r2SCAN run on Ba2 O11 Pa2 Pb2 in Cmmm, no. 65, metal: Li, role: cathode finished: average potential for lithium uptake down to 1.5 V = 2.25 V, specific capacity for lithium down to 1.5 V = 162 mAh/g, relative volume change upon reaction with lithium down to 1.5 V = 22 %
r2SCAN+rVV10 run on CuCl4 in P21/c, metal: Li, role: cathode, start: crystal finished: average potential for lithium uptake down to 1.5 V = 3.60 V, specific capacity for lithium down to 1.5 V = 522 mAh/g, relative volume change upon reaction with lithium down to 1.5 V = 23 %
r2SCAN+U run on rutile chromium dioxide in P4_2/mnm, no. 136, metal: Li, role: cathode finished: average potential for lithium uptake down to 1.5 V = 3.41 V, specific capacity for lithium down to 1.5 V = 319 mAh/g, relative volume change upon reaction with lithium down to 1.5 V = 23 %
r2SCAN run on bismuth trifluoride in Ama2, no. 40, metal: Li, role: cathode finished: average potential for lithium uptake down to 1.5 V = 2.86 V, specific capacity for lithium down to 1.5 V = 302 mAh/g, relative volume change upon reaction with lithium down to 1.5 V = 50 %
r2SCAN+U+rVV10 run on Cr5 Li13 O18 in Fdd2, no. 43, metal: Li, role: cathode, start: crystal (remark: the crystal is unstable) finished: average potential for lithium uptake down to 1.5 V = 2.50 V
r2SCAN+U run on Cs1 F7 K1 V1 in P2_1/m, no. 11 finished: average potential for lithium uptake down to 1.5 V = 3.22 V, specific capacity for lithium down to 1.5 V = 264 mAh/g, relative volume change upon reaction with lithium down to 1.5 V = -2 %
r2SCAN run on copper arsenate in P-1, no. 2 finished: average potential for lithium uptake down to 1.5 V = 3.23 V, specific capacity for lithium down to 1.5 V = 343 mAh/g, relative volume change upon reaction with lithium down to 1.5 V = 29 %, share of the capacity that could be charge-compensated by complete reduction of copper = 100 %
r2SCAN+U run on F6 Fe1 Fr1 in R-3, no. 148 finished: average potential for lithium uptake down to 1.5 V = 3.87 V, specific capacity for lithium down to 1.5 V = 341 mAh/g, relative volume change upon reaction with lithium down to 1.5 V = 8 %
r2SCAN run on Bi1 Ca1 F7 in P2_1, no. 4 finished: average potential for lithium uptake down to 1.5 V = 3.96 V, specific capacity for lithium down to 1.5 V = 351 mAh/g, relative volume change upon reaction with lithium down to 1.5 V = 9 %
r2SCAN run on CuSO4 in Cmcm, metal: Li, role: cathode finished: average potential for lithium uptake down to 1.5 V = 2.10 V, specific capacity for lithium down to 1.5 V = 1679 mAh/g, relative volume change upon reaction with lithium down to 1.5 V = 130 %
r2SCAN+rVV10 run on Cu2SeS3 in R-3, metal: Li, role: cathode, start: crystal finished: average potential for lithium uptake down to 1.5 V = 2.10 V, specific capacity for lithium down to 1.5 V = 709 mAh/g, relative volume change upon reaction with lithium down to 1.5 V = 112 %
r2SCAN run on B5 Bi1 O9 in P1, no. 1 finished: average potential for lithium uptake down to 1.5 V = 2.32 V, specific capacity for lithium down to 1.5 V = 293 mAh/g, relative volume change upon reaction with lithium down to 1.5 V = -22 %
r2SCAN run on lithium hexafluorobismuthate in R-3, no. 148 finished: average potential for lithium uptake down to 1.5 V = 3.84 V, specific capacity for lithium down to 1.5 V = 406 mAh/g, relative volume change upon reaction with lithium down to 1.5 V = 25 %
r2SCAN+U run on Ba1 F6 Fe1 in C2/m, no. 12 finished: average potential for lithium uptake down to 1.5 V = 3.56 V, specific capacity for lithium down to 1.5 V = 349 mAh/g, relative volume change upon reaction with lithium down to 1.5 V = 9 %